Computed values

MoSeTe [Pm], -1% isotropic strain within the (001) plane / r2SCAN+D3(BJ) / distance from Mo to its farthest first-shell neighbor: 2.854 Å / strain perpendicular to the (001) plane: 1.200 %
Ta3MoSe8 [Imm2], +0.5% uniaxial strain along [100] / r2SCAN+D3(BJ) / distance from Mo to its farthest first-shell neighbor: 2.556 Å / average Poisson strain: -0.104 %
Mo$_{2}$Co$_{3}$Si$_{4}$ [Imm2], +2.4% isotropic strain within the (001) plane / r²SCAN / distance from Mo to its farthest first-shell neighbor: 2.408 Å / strain perpendicular to the (001) plane: -1.900 %
MoRuCo [Amm2], -1% isotropic strain within the (001) plane / r²SCAN / distance from Mo to its farthest first-shell neighbor: 2.890 Å / strain perpendicular to the (001) plane: 0.830 %
TaMo2W3Al2 [C2], -1% biaxial strain in the (001) plane / r²SCAN / distance from Mo to its farthest first-shell neighbor: 3.079 Å / strain perpendicular to the (001) plane: 0.561 %
TiTaRe$_{2}$Mo$_{2}$ [Imm2], external pressure of 10 GPa / r²SCAN / distance from Mo to its farthest first-shell neighbor: 2.569 Å / dilatation ΔV/V: -3.495 %
TiAlMo5 [Fmm2], at 1.5 GPa / r²SCAN / distance from Mo to its farthest first-shell neighbor: 2.737 Å / dilatation ΔV/V: -0.675 %
MoCo5 [Cmmm], -3% biaxial strain in the (100) plane / r²SCAN / distance from Mo to its farthest first-shell neighbor: 2.578 Å / strain perpendicular to the (100) plane: 3.632 %